HSEsol predicts that the ordered Cd₀.₆Hg₀.₄S₀.₆Se₀.₄ (100) surface (space group C2, #5) (slab thickness = 14.1 Å) has a computed smallest direct gap of 1.733 eV.